{"compound": "Rb₂PdI₆ (rubidium hexaiodopalladate(IV))", "space_group": "Fm-3m", "system": "(111)-oriented surface, d_slab = 19.1 Å", "method": "BLYP", "surface energy [J/m²]": 0.02}
{"compound": "Zn₂InAl₂(100) slab", "space_group": "I4/mmm", "system": "d_slab = 4.0 Å", "method": "HSE06 hybrid DFT", "remark": "doubtful: it includes the strain energy of another functional's geometry", "surface energy [J/m²]": 0.89}
{"compound": "NiCu₄(110) slab", "space_group": "I4/m", "system": "d_slab = 11.9 Å", "method": "EAM (force field)", "surface energy [J/m²]": 2.39}
{"compound": "Ta₃W₂Mo₂(010) slab", "space_group": "P-1", "system": "d_slab = 6.0 Å", "method": "PET-MAD-S 1.6 (machine-learned potential)", "remark": "doubtful: a label or description may not fit the structure that was computed", "surface energy [J/m²]": 3.50}